According to r²SCAN, CaPtAu<sub>2</sub> (P4/mmm, no. 123) has an EFG V<sub>zz</sub> (Pt) of -8.29 ×10²¹ V/m², a (V<sub>xx</sub> − V<sub>yy</sub>)/V<sub>zz</sub> at the Pt site of 0.00, an EFG V<sub>zz</sub> (Au) of 17.1 ×10²¹ V/m², a (V<sub>xx</sub> − V<sub>yy</sub>)/V<sub>zz</sub> at the Au site of 0.88, a magnitude of the Au quadrupole coupling constant of 226 MHz and a frequency of the uppermost Au NQR line of 127 MHz.
At the r²SCAN level, La<sub>2</sub>NiAu (P2<sub>1</sub>/m, no. 11) shows an EFG V<sub>zz</sub> (Au) of 24.4 ×10²¹ V/m² and a (V<sub>xx</sub> − V<sub>yy</sub>)/V<sub>zz</sub> at the Au site of 0.46.